First-principles data

When a silver-on-mercury substitution (Ag_Hg) (site 1 of 2) in BeHg3S4 (I-42m, #121) (1 in 24) is calculated with HSE06 (remark: doubtful: it includes the strain energy of another functional's geometry), the substitution energy is 1.02 eV.

When a tin-on-antimony substitution (Sn_Sb) (next to 1 Ga and 3 In) in AsGa2InSb2 (P3m1, #156) (1 in 8) is calculated with LDA, the density of states within about 0.4 eV of the Fermi level is 0.130 states/eV per atom.